Calculated properties

1. cubic BAs: r2SCAN0 energy of formation -0.14 eV per atom